Computed values

Crystal & System & Theory & Remark & VDE of the anion [eV] \\
\hline
gaseous HfF4(thf) & name: tetrafluoro(tetrahydrofuran)hafnium & r2SCAN-D4//ωB97X-D3(BJ) & not checked against measurements; the ion is at best metastable & 1.76 \\
gaseous RuI(CO) & name: carbonyliodoruthenium & ωB97M-V//ωB97X-D3(BJ) & not checked against measurements; probably a little low, as the bonds to iodine come out too short & 2.81 \\